Computed values

1. stack of MoS2, WS2 and WS2 (bottom to top) in AbA BcB CaC stacking, registry given bottom first, anions in caps, strained to a shared lattice constant a: r2SCAN+rVV10 (remark: not checked against measurements) share of the conduction band minimum on layer 2 from the bottom 0.00 %, share of the conduction band minimum on layer 3 from the bottom 0.00 %
2. stack of α-In2Se3-type Ga2Se3 (fourfold side up), α-In2Se3-type Ga2Se3 (fourfold side up) and α-In2Se3-type Ga2Se3 (fourfold side down) (bottom to top) in AcBbA BaCcB CaAbC stacking, stacking order: bottom → top, anions: uppercase: r2SCAN+rVV10 (remark: not checked against measurements; rough, as the gap is nearly or fully closed) share of the conduction band minimum on layer 2 from the bottom 48 %, share of the conduction band minimum on layer 3 from the bottom 49 %
3. stack of MoSe2, WSe2 and WSe2 (bottom to top) in AbA BcB CaC stacking, registry given bottom first, anions in caps, strained to a shared lattice constant a: HSE06 on r2SCAN+rVV10 geometries (remark: not checked against measurements) share of the conduction band minimum on layer 2 from the bottom 0.00 %, share of the conduction band minimum on layer 3 from the bottom 0.00 %
4. a stack of α-In2Se3 (fourfold side down), α-In2Se3 (fourfold side down) and α-In2Se3 (fourfold side up) (bottom to top) in AbBcA CbBaC AcBbA stacking, sites lettered from the bottom, anions in capitals: r2SCAN+rVV10 (remark: not checked against measurements; rough, as the gap is nearly or fully closed) share of the conduction band minimum on layer 2 from the bottom 8 %, share of the conduction band minimum on layer 3 from the bottom 1 %
5. 3-layer stack of MoSi2N4 in AbBcBbA BcCaCcB AbBcBbA stacking, stacking order: bottom → top, anions: uppercase: rev-vdW-DF2 with spin-orbit coupling (remark: not checked against measurements) share of the conduction band minimum on layer 2 from the bottom 100 %, share of the conduction band minimum on layer 3 from the bottom 0.00 %